Simulation summary

[r2SCAN meta-GGA] ZnZr4N3 (P6_3/mmc), along: 0 0 1: ideal tensile strength (ITS) = 21.3 GPa, critical strain at the ideal tensile strength = 16 %
[r2SCAN meta-GGA] Pd2SbTe (P-6m2), along: 0 0 1: ideal tensile strength (ITS) = 8.1 GPa, critical strain at the ideal tensile strength = 20 %
[r2SCAN meta-GGA] RhPd23Sb12Te12 (R3), along: 0 0 1: ideal tensile strength (ITS) = 7.5 GPa, critical strain at the ideal tensile strength = 14 %